Calculations on WMo3Te2Se2S4 [P3m1] with r2SCAN+rVV10 yield an elastic anisotropy (universal index) of 3.3.
With r2SCAN+rVV10, we obtain for Sr8AgN2 [C2/m] a net magnetic moment μ of 0.00 μB per atom.
With r2SCAN shifted to the HSE06 gap, we obtain for Ca13Sc6F43 [R3] a direct absorption edge (α = 10 μm⁻¹) of 0.78 eV.
Calculations on Sr2MnZrS5 [Cmc21] with DFT (r2SCAN) yield a minimum spin-wave velocity of 0.40 km/s.
Calculations on Ba2GaBi4 [I4/mmm] with r2SCAN+rVV10 yield a luminous transmittance of a 10 nm thick film of 33 %.
With r2SCAN+rVV10 shifted to the HSE06 gap, we obtain for MnP2S8 [P-1] a static refractive index n(0) of 2.92, an electronic contribution to the dielectric constant of 8.59, a real refractive index (589 nm) of 3.05, a birefringence in the long-wavelength limit of 0.583, a birefringence at 589 nm of 1.126 and a direct absorption edge (α = 1 μm⁻¹) of 1.15 eV.
Calculations on BaSr4Zn [P4/mmm] with DFT (r2SCAN) yield an EFG asymmetry parameter η at the Ba site of 0.00 and an EFG asymmetry parameter η at the Zn site of 0.00.
With DFT (r2SCAN), we obtain for the 193Ir Mössbauer spectrum of YIrBN [P4/nmm] an Ir quadrupole splitting of 6.82 mm/s, an iridium electric field gradient (V_zz) of 44.2 ×10²¹ V/m² and an EFG asymmetry parameter η at the Ir site of 0.00.